interstitial C near the interface of amorphous Al2O3 on amorphous InGaZn4O7, 0.1 Å into the amorphous Al2O3 from interface 2, bonded to 2 O + 1 Zn at charge +3, bonded to 1 Ga + 1 O + 1 Zn at charge 0 by HSE06 (remark: one site in one model; one charge is only metastable; includes a wider rearrangement of the stack; this method missed its lab check) -> +1/0 CTL referenced to the VBM of amorphous InGaZn₄O₇ 2.82 eV, (+1/0) charge transition level below the CBM of amorphous InGaZn₄O₇ -0.35 eV, +1/0 CTL referenced to the VBM of amorphous Al₂O₃ 2.92 eV, (+1/0) charge transition level below the CBM of amorphous Al₂O₃ 2.51 eV
Ga replacing Hf near the interface of an amorphous HfO₂ layer on amorphous InGaZn₄O₇, a-HfO₂ side, 6.0 Å from interface 2, site with 6 O nearest neighbors by r²SCAN (remark: one site in one model; the glass itself may hold the carrier; involves a charge at which the stack's own anions bond to each other; the same calculation in HSE06 missed its lab check) -> +1/-1 CTL referenced to the VBM of amorphous InGaZn₄O₇ 0.79 eV